Computed values

compound, space group, system, measured, functional, remark, result
AuCu3-type In3Y, "Pm-3m, cubic", -, -, GGA-PBEsol, -, average DOS within approximately ±0.2 eV of the Fermi level 0.470 states/eV per atom; Hill shear modulus 30.44 GPa; polycrystalline Young's modulus (Hill) 78.62 GPa; single-crystal elastic constant C11 100.5 GPa; single-crystal elastic constant C12 44.00 GPa; single-crystal elastic constant C44 31.98 GPa
orthorhombic FeMnNiPt, "Pmmm, orthorhombic", "+2.4% biaxial strain in the (010) plane, other dimensions held", -, WC, -, average DOS within approximately ±0.2 eV of the Fermi level 1.062 states/eV per atom; Fermi velocity averaged over the Fermi surface 2.934 10⁵ m/s; spin polarization near EF -52.06 %; maximum atom-resolved spin moment 3.412 μ_B
In6SSe2Te6, -, sheet, -, GGA-PBEsol, -, average DOS within approximately ±0.2 eV of the Fermi level 0.341 states/eV per atom
trigonal CuIn2Sn, "P3m1, trigonal", -, -, SCAN, -, average DOS within approximately ±0.2 eV of the Fermi level 0.444 states/eV per atom; Fermi velocity averaged over the Fermi surface 9.168 10⁵ m/s
rhombohedral AgFe, "R-3m, rhombohedral", +1.6% biaxial strain in the (10-10) plane, -, WC, -, average DOS within approximately ±0.2 eV of the Fermi level 0.941 states/eV per atom; Fermi velocity averaged over the Fermi surface 3.797 10⁵ m/s; spin polarization near EF -68.06 %; maximum atom-resolved spin moment 2.907 μ_B
CNb2Sn MAX phase, -, -, -, r²SCAN, -, average DOS within approximately ±0.2 eV of the Fermi level 0.402 states/eV per atom
TaVSiGe, Pmm2, -, -, GGA-PBEsol, -, average DOS within approximately ±0.2 eV of the Fermi level 0.497 states/eV per atom
HgI, F-43m, -, -, rev-vdW-DF2, -, average DOS within approximately ±0.2 eV of the Fermi level 0.829 states/eV per atom; Fermi velocity averaged over the Fermi surface 3.593 10⁵ m/s; energy relative to the I4/mmm phase 329.4 meV atom⁻¹
A7 antimony, -, -, -, WC, doubtful, average DOS within approximately ±0.2 eV of the Fermi level 0.076 states/eV per atom
zinc-blende gallium bismuthide, "F-43m, cubic", -2% biaxial strain in the (110) plane, -, PBEsol+SOC, -, average DOS within approximately ±0.2 eV of the Fermi level 0.133 states/eV per atom
YCu5, P6/mmm, on the lattice of YZn5, -, RPBE, -, average DOS within approximately ±0.2 eV of the Fermi level 0.583 states/eV per atom
silicon-II, -, -, -, SCAN, -, average DOS within approximately ±0.2 eV of the Fermi level 0.330 states/eV per atom; Fermi velocity averaged over the Fermi surface 12.98 10⁵ m/s
MgHfSc2, Pmm2, at 8 GPa, -, GGA-PBE, -, average DOS within approximately ±0.2 eV of the Fermi level 1.280 states/eV per atom
Mg2CdWTe6, Imm2, -, -, SCAN, doubtful, average DOS within approximately ±0.2 eV of the Fermi level 0.154 states/eV per atom
rock-salt TiC, Fm-3m, -, "shear modulus = 193 GPa (298 K), Young's modulus = 430 GPa (whisker), C11 = 513 GPa (single crystal, 298 K), C12 = 110 GPa (single crystal), C44 = 175 GPa (cubic, single crystal, 298 K)", r²SCAN, -, average DOS within approximately ±0.2 eV of the Fermi level 0.129 states/eV per atom; Hill shear modulus 193.6 GPa; polycrystalline Young's modulus (Hill) 466.6 GPa; single-crystal elastic constant C11 532.8 GPa; single-crystal elastic constant C12 129.0 GPa; single-crystal elastic constant C44 188.3 GPa
hexagonal LiRh, "P-6m2, hexagonal", -2% biaxial strain in the (0001) plane, -, PBEsol+SOC, doubtful, average DOS within approximately ±0.2 eV of the Fermi level 0.711 states/eV per atom
Hf2Zr2CN3, Imm2, "+2% biaxial strain in the (010) plane, other dimensions held", -, GGA-PBEsol, -, average DOS within approximately ±0.2 eV of the Fermi level 0.274 states/eV per atom; strain energy 18.73 meV atom⁻¹; direction-averaged in-plane stress σip (positive for tension) 12.22 GPa
trigonal CN2Ta6, "P312, trigonal", -, -, GGA-PBE, -, average DOS within approximately ±0.2 eV of the Fermi level 0.294 states/eV per atom
rhombohedral Mo3N4Ta, "R-3m, rhombohedral", at 12 GPa, -, GGA-PBEsol, -, average DOS within approximately ±0.2 eV of the Fermi level 0.634 states/eV per atom
PbSnBi2, R3m, at 2 GPa, -, LDA, -, average DOS within approximately ±0.2 eV of the Fermi level 0.510 states/eV per atom; Fermi velocity averaged over the Fermi surface 10.21 10⁵ m/s
rhombohedral C3Ge2, "R3m, rhombohedral", -2% biaxial strain in the (0001) plane, -, optB88-vdW, -, average DOS within approximately ±0.2 eV of the Fermi level 0.148 states/eV per atom
rhombohedral AlAsGaN, "R3m, rhombohedral", +0.75% biaxial strain in the (0001) plane, -, GGA-PBEsol, -, average DOS within approximately ±0.2 eV of the Fermi level 0.141 states/eV per atom; strain energy 1.043 meV atom⁻¹; direction-averaged in-plane stress σip (positive for tension) 1.329 GPa
Ir3Cu5, Cmm2, -, -, PW91, -, average DOS within approximately ±0.2 eV of the Fermi level 0.694 states/eV per atom
tetragonal Ba2O6TaTi, "P4/mmm, tetragonal", -1% biaxial strain in the (110) plane, -, GGA-PBEsol, -, average DOS within approximately ±0.2 eV of the Fermi level 0.215 states/eV per atom; direction-averaged in-plane stress σip (positive for tension) -3.886 GPa